Cs2NaRhI4Br2 (C2/m) by DFT-r2SCAN => average distance from the Cs site to its 9 nearest neighbors 3.971 Å